r²SCAN+rVV10 run on free-standing Hf₀.₅Zr₀.₅O₂ slab (parent phase: polar orthorhombic Pca21, orientation: (011), cation layers: 8), polar axis c, Hf and Zr in alternate planes, with 2 H2O taken up on each face and 1 × (H⁺ taken off on the positive face and H⁺ added on the negative face) per 37 Å² cell (remark: not checked against measurements; the bare film is only metastable; sensitive to the arrangement of H) finished: IE shift vs. bare film (from bulk Ev, avg. of both faces) = 0.53 eV
one-shot HSE06 on r²SCAN+rVV10 orbitals and geometries run on unsupported (101) nanosheet comprising 5 cationic layers of t-ZrO₂ (P42/nmc), indexed on a 3.6 × 3.6 × 5.2 Å cell, with 3 NH3 taken up on each face per 45 Å² cell (remark: not checked against measurements; sensitive to the arrangement of H) finished: IE shift vs. bare film (from bulk Ev, avg. of both faces) = -2.44 eV